First-principles data

HSE06 + one-dimensional multiphonon theory run on monoclinic ZrO2 (space group P21/c), As on O's site, on the O site with 3 Zr neighbours at a mean 2.09 Å, net spin 0 μB at charge +7 and 1 μB at charge +6 (remark: it has rearranged away from the named sites; one charge is never the lowest (negative U); an unsure charge correction; the carrier changes its orbital on the way; one vibration describes it poorly; from an extrapolated curve; near or past the s-wave limit, so it only shows fast capture; depends on where the coupling is taken; such values missed their lab check badly, and real capture can be far faster) finished: direct multiphonon capture cross-section at 300 K (electron capture at charge +7) = 6.9e-14 cm², direct multiphonon capture cross-section at 150 K (electron capture at charge +7) = 7.8e-14 cm², direct multiphonon capture cross-section at 450 K (electron capture at charge +7) = 7.6e-14 cm², direct multiphonon capture coefficient at 300 K (electron capture at charge +7) = 4.6e-07 cm³/s, activation energy of the capture cross-section near 300 K (electron capture at charge +7) = 0.00 eV